{"compound": "LiNi2P2", "space_group": "I4/mmm", "system": "neutral V_Ni defect, 25-atom supercell, referenced to the pure elements", "method": "DFT (r2SCAN)", "formation enthalpy [eV]": 1.3}
{"compound": "Ta2VRu5", "space_group": "Pbam", "system": "Hf_V defect, 1 out of 4", "method": "DFT (r2SCAN)", "length of lattice vector a [Å]": 5.368, "unit cell dimension b [Å]": 10.38, "lattice parameter c [Å]": 4.249, "average bond length at the dopant site (8 nearest neighbors) [Å]": 2.660, "relative variation of the volume per atom [%]": 1.415}
{"compound": "scheelite scandium vanadate", "system": "Ni_V defect, 1 out of 4", "method": "SCAN+rVV10", "net spin magnetic moment per cell [μ_B]": 3, "max. atomic spin moment m_s [μ_B]": 1.393}
{"compound": "Ca3LaTi4O12", "space_group": "Pm", "system": "Hf_Ti defect (site 2 of 2), 1 out of 8", "method": "WC", "DOS within ~0.4 eV of E_F [states/eV per atom]": 0.222}
{"compound": "FePt2", "system": "(10-10) film, about 15 Å thick, with Os for the outermost Fe", "method": "DFT (r2SCAN)", "work function [eV]": 4.9}
{"compound": "La3BiO", "space_group": "R-3m", "system": "N substituting for O, 1 in 9", "method": "DFT (r2SCAN)", "substitutional energy [eV]": 2.5}
{"compound": "NbW2Mo4", "space_group": "Fmmm", "method": "MVS", "DOS within ~0.2 eV of E_F [states/eV per atom]": 0.441}
{"compound": "NbNiSi2", "space_group": "P4/nmm", "system": "neutral V_Si defect (8-fold site), 32-atom host supercell", "method": "hybrid DFT (HSE06)", "DOS within ~0.4 eV of E_F [states/eV per atom]": 0.279, "spin polarisation of the electronic states near the Fermi level [%]": -8.44, "max. atomic spin moment m_s [μ_B]": 0.609}